Computed values

formula	symmetry	case	method	change of the net moment by a vacancy [μB]
GeSi4O25As6	R-3	Va_O[0] defect	DFT (r2SCAN)	0.00
Li2SiO3	Cmc21	neutral Si vacancy	DFT (r2SCAN)	2
K2AgVSe4	Fddd	neutral Se vacancy	r2SCAN+rVV10	0.00
BaTa2O11As2	R32	Va_O[0] defect	DFT (r2SCAN)	0.00
CrVO5	C2	neutral O vacancy	r2SCAN+U	2
Bi2KRbO6	R3	Va_O[0] defect	DFT (r2SCAN)	0.00
larnite (C2S)	-	Va_Ca[0] defect	DFT (r2SCAN)	2
Ta2N3	P-4m2	neutral N vacancy	DFT (LDA)	0.00